Compound  Symmetry  System  Functional  Remark  Electron affinity [eV]
rutile GeO2  P42/mnm  (100) surface, 9.0 Å film  HSE06 hybrid DFT  -  6.10
monoclinic ordered Ge$_{0.25}$Si$_{0.75}$(100)  C2/m  6.3-Å-thick slab passivated with hydrogen  DFT (PBEsol)  -  3.53
B$_{2}$NP  -  thin (11$\bar{2}$0)-oriented layer, roughly 7 angstroms thick, using the ordered phase's crystallographic axes, outermost phosphorus atoms replaced by arsenic  DFT (PBEsol)  -  4.64
orthorhombic MoSeTe  Pmn2$_{1}$  free-standing 2D crystal, 4-layer  r2SCAN+D3(BJ)  doubtful  4.98